With HSE06 on r²SCAN geometries, we obtain for an O atom (of a hydroxyl; neighbours Zn at 2.04 Å (which has 5 O), Zn at 2.05 Å (4 O), In at 2.14 Å (5 O); H at 0.991 Å; 0.99 Å from the defect) at interstitial H (charge +1; as a hydroxyl; nearest metals In at 2.5 Å, Zn at 2.5 Å, Zn at 2.5 Å, Zn at 2.7 Å and In at 2.8 Å) in amorphous In-Ga-Zn-O (In:Ga:Zn = 1:1:4) (remark: such values missed their lab check; a learned potential made the glass; includes a lasting rearrangement of the glass; the sign means little, as η is near 1) a quadrupole coupling C_Q of ¹⁷O of 4.57 MHz and a field-gradient asymmetry η of 0.89.
With PBE0-D3(BJ)//ωB97X-D3(BJ), we obtain for the gas-phase dissociative ionization e⁻ + InCl2(NHtBu) → InCl(NHtBu)⁺ + Cl + 2 e⁻ (remark: not checked against measurements) a thermochemical threshold energy at 0 K of 10.72 eV.
Calculations on a C atom (in C9H15Pt; bonded to 3 H and Pt; 5.4 Å above the adsorbate-free surface's top heavy atom) of the adsorbed product of the step Pt(MeCp)Me3 → C9H15Pt* + H* (Pt(MeCp)Me3 dissociates at a C-H bond of the ring's methyl) on Ir(111) with one fcc-bound O atom per four top-layer Ir atoms (2×2 periodicity) (surface coverage 0.98 nm⁻²) with r²SCAN on r²SCAN+rVV10 geometries (remark: the product may have lower forms) yield a Bader charge of C (ground state) of -0.07 e.
With r²SCAN+rVV10, we obtain for wurtzite AlN with Ca on 4.17% of the cation sites and O on 4.17% of the anion sites (stress-free, one quasi-random Al46Ca2N46O2 cell) (remark: not checked against measurements) a lattice constant a of 3.129 Å and a lattice constant c of 4.991 Å.
With LDA, we obtain for layered hexagonal (held flat) AlN with Ca on 4.17% of the cation sites and Hf on 4.17% of the cation sites (stress-free, one quasi-random Al44Ca2Hf2N48 cell) (remark: not checked against measurements) an energy relative to the wurtzite phase of 156.3 meV per formula unit.
Calculations on an O atom (bonded to 2 Ga and 1 Zn; 3.48 Å from the defect) at interstitial H (charge +1; as a hydroxyl; nearest metals Ga at 2.3 Å, Ga at 2.6 Å, In at 2.7 Å, Ga at 2.9 Å and Ga at 3.1 Å) in amorphous InGaZnO4 of low density (4.75 g/cm³) with r2SCAN (remark: such values missed their lab check; a learned potential made the glass; includes a lasting rearrangement of the glass) yield a quadrupole coupling C_Q of ¹⁷O of 6.09 MHz and a field-gradient asymmetry η of 0.50.
Calculations on strontium-doped HfO2 in the polar Pca2_1 phase, Sr on 3.12% of cation sites with compensating V_O on 1.56% of O sites ((001) film, equibiaxial strain -1%, one SQS realization (Hf31SrO63), lowest unconstrained path found for polarization switching in 32 f.u.) with PBEsol (remark: not checked against measurements; the path passes a structure below both polar states) yield a switching barrier of 31.5 meV per formula unit.
Calculations on a W interstitial defect in 4H-carborundum (P63mc, #186) (lowest-energy configuration for each charge state) with r2SCAN (remark: not checked against measurements) yield a lowest principal value of the elastic dipole (positive if it expands the crystal) (charge +2, Fermi level at the valence band top) of 18.5 eV, a middle principal value of the elastic dipole (positive if it expands the crystal) (charge +2, Fermi level at the valence band top) of 25.4 eV and a highest principal value of the elastic dipole (positive if it expands the crystal) (charge +2, Fermi level at the valence band top) of 25.4 eV.
With r2SCAN, we obtain for titanium(III) nitride (TiN) (Fm-3m, #225) (under (001)[100] shear, all other stress components relaxed) a strain energy (at 21% shear strain) of 224.2 meV/atom, a strain energy (at 24.5% shear strain) of 298.7 meV/atom, a strain energy (at 28% shear strain) of 379.0 meV/atom, a strain energy (at 31.5% shear strain) of 461.4 meV/atom and a strain energy (at 35% shear strain) of 538.7 meV/atom.
With r²SCAN+rVV10, we obtain for antipolar orthorhombic (Pbca) ZrO2 with Pb on 9.38% of the cation sites and compensating vacancies on 4.69% of the O sites (stress-free, one quasi-random Zr29Pb3O61 cell) a volume per cation site of 34.24 Å³.
With r²SCAN+rVV10, we obtain for an F atom (bonded to Mo; 2.1 Å above the adsorbate-free surface's top heavy atom) of intact adsorbed MoF6 on distorted, bare (100) slab of cubic TaN (surface coverage 0.65 nm⁻²) (remark: the thin slab distorts; the surface is metastable, as it has a lower form; at best metastable, as a reacted form is lower) a bond length F-Mo of 1.91 Å.
Calculations on the reaction O-[C3H9Si]* + MoO2Cl2 → O-MoOCl2(O[C3H9Si])* at a full inhibitor layer of (dimethylamino)trimethylsilane (bound by SiMe3(NMe2) + H* → SiC3H9* + C2H7N; 2.8 per nm²) on OH-terminated amorphous SiO2 (4.1 OH nm⁻²) (surface cell area 1.45 nm²) with HSE06-D3(BJ)//r²SCAN+rVV10 (remark: not checked against measurements; one patch of a glass that a learned potential made; the slab has a lower form) yield a reaction energy (from the separated reactants to the adsorbed products) of -0.37 eV.
With r²SCAN+rVV10, we obtain for H-covered Mo(110) at a coverage of 1.2 H atoms/nm², starting from the clean surface (0.84 nm² supercell) (remark: this method missed its lab check on level shifts) a work function of 4.67 eV and a change in work function from the unmodified surface of 0.01 eV.
Calculations on the reaction HF(g) → HF(surface, split or whole) on rearranged configuration of F-bearing a-Al2O3 after HF adsorption at 7.2 molecules/nm² (1.11 nm² supercell) with RPBE//r²SCAN+rVV10 (remark: not checked against measurements; a rebuilt layer, which a real surface needn't reach; one patch of a glass that a learned potential made) yield a mean reaction energy (from zero up to this coverage) of -0.78 eV and a mean reaction energy (from 5.4 per nm² up to this coverage) of -0.83 eV.
With optB88-vdW//rev-vdW-DF2, we obtain for the reaction Ru(acac)* + H* → Ru* + Hacac* on Ru(0001) (Hacac: acetylacetone (enol), acac: acetylacetonate) (remark: this method puts whole depositions too far uphill) a reaction energy (each species adsorbed separately) of 0.48 eV.
Calculations on the reaction Al(NMe2)2* + F* + Ga(NMe2)3(g) → Al(NMe2)3* + GaF(NMe2)2(g) at a top Al atom (originally bonded to 4 F and 2 O) on amorphous AlOF (in a rebuilt form of the surface, 1.39 nm² cell) with HSE06-D3(BJ)//r²SCAN+rVV10 (remark: not checked against measurements; a state may be metastable; one site of one small amorphous model) yield a reaction energy of the ligand's uptake of 2.30 eV.